Within PBEsol, ScAlO3 (space group C2/m) (+0.8% biaxial strain in the (001) plane) is found to have a calculated smallest valence-to-conduction band gap at the same k-point of 4.355 eV.

TaNb2VO10 (space group Pm, no. 6) (uniaxial [100] strain of -1.5%, laterally clamped) was studied in PBEsol, where its calculated smallest valence-to-conduction band gap at the same k-point equals 1.770 eV.

Within PBE+D3(BJ), Sc2Sb2Se3Te3 (space group R3m, no. 160) (remark: doubtful: the gap is so narrow that the bands may be crossed or inverted) is found to have a calculated smallest valence-to-conduction band gap at the same k-point of 0.433 eV.

Experimentally, SrTiO3 (Pm-3m) has a smallest direct gap of 3.75 eV (cubic perovskite, Γ-Γ). cubic perovskite strontium titanium oxide was studied in TPSS, where its calculated smallest valence-to-conduction band gap at the same k-point equals 2.423 eV.

Within GW (G₀W₀@PBE), Ga2AlPAs2 (space group P3m1, no. 156) is found to have a calculated smallest valence-to-conduction band gap at the same k-point of 1.599 eV.

In experiments on ZnTe (F-43m), the band gap is 2.26 eV (298 K). zinc telluride (space group F-43m, no. 216) was studied in HSE06@PBE, where its calculated smallest valence-to-conduction band gap at the same k-point equals 2.197 eV.

ordered InP0.5As0.5 (space group F-43m, no. 216) (-2.4% (001) biaxial strain) was studied in HSE06@PBE, where its calculated smallest valence-to-conduction band gap at the same k-point equals 0.829 eV.

Within HSE06@PBE, ZrSiO4 (space group I41/amd) (+1% biaxial strain in the (100) plane) is found to have a calculated smallest valence-to-conduction band gap at the same k-point of 7.089 eV.